Calculated properties

NiMn<sub>3</sub>O<sub>8</sub> (R-3m) by r²SCAN+U -> electron effective mass 1.40 m_e
Rb<sub>3</sub>K(O<sub>2</sub>)<sub>4</sub> (I-42m) by DFT (r2SCAN) -> hole mass (in the ab plane) 13 m_e, hole mass (along c) 46 m_e
SrCeAgSe<sub>2</sub>S (Cmcm) by r²SCAN+rVV10 -> calculated least direct gap 0.90 eV
CrO (Cccm) by r²SCAN+U -> formation energy -1.90 eV/atom
MnNiRuZn (P4mm) by DFT (r2SCAN) -> field gradient Vzz (Mn) 0.94 ×10²¹ V/m², field gradient's asymmetry (Mn) 0.00, quadrupole coupling size (Mn) 7.53 MHz, highest NQR line (Mn) 2.26 MHz, field gradient Vzz (Ni) -4.09 ×10²¹ V/m², field gradient's asymmetry (Ni) 0.00
BaAg<sub>3</sub>Si (I4mm) by DFT (r2SCAN) -> interband ε2 (3 eV) 7.9, interband ε2 (5 eV) 4.6
HfZr2Ni4Bi4 (I-42m) by DFT (r2SCAN) -> quadrupole coupling size (Zr) 3.50 MHz, highest NQR line (Zr) 1.05 MHz, field gradient Vzz (Ni) -3.12 ×10²¹ V/m², field gradient's asymmetry (Ni) 0.17, quadrupole coupling size (Ni) 12.2 MHz, highest NQR line (Ni) 6.15 MHz
Y<sub>2</sub>CoNi<sub>3</sub>P<sub>4</sub> (P-4m2) by DFT (r2SCAN) -> log moment slope with log volume 1.12, hydrostatic bulk modulus 152 GPa
Ag<sub>2</sub>ZnAl (P2/m) by DFT (r2SCAN) -> permittivity at 633 nm (ε1) -18, permittivity at 633 nm (ε2) 21
GdMo<sub>2</sub>Al<sub>4</sub> (I4/mmm) by DFT (r2SCAN) -> shear modulus 90.4 GPa, Young's modulus 223 GPa, Poisson ratio 0.23, density 6.26 g/cm³, hydrostatic bulk modulus 138 GPa, universal anisotropy index 0.21
monoclinic TiAlCa2O5 (Cc) by r²SCAN+U -> magnetic moment 0.11 μB/atom
Zr<sub>2</sub>Ga<sub>2</sub>Al (P4/mbm) by DFT (r2SCAN) -> interband ε2 (3 eV) 19, interband ε2 (5 eV) 11
Ca<sub>2</sub>AcUS<sub>6</sub> (R3) by r²SCAN+rVV10 -> magnetic moment 0.00 μB/atom
Cs<sub>3</sub>KAu<sub>2</sub>As<sub>2</sub> (Pm) by r²SCAN+rVV10 -> hole mass (at 9° from [10−1]) 1.2 m_e, hole mass (along b) 2.0 m_e, hole mass (at 5° from [101]) 3.5 m_e
SrUTaO<sub>6</sub> (P-31c) by r²SCAN+U shifted to the HSE06 gap -> refractive index at long wavelengths 1.96, electronic permittivity 3.83, refractive index at 589 nm 2.00, birefringence at long wavelengths 0.183, birefringence at 589 nm 0.201, Abbe number 33
Pd<sub>5</sub>Ag<sub>2</sub> (R-3m) by DFT (r2SCAN) -> nearest neighbours (Pd–Pd) 2.69 Å, nearest neighbours (Pd–Ag) 2.73 Å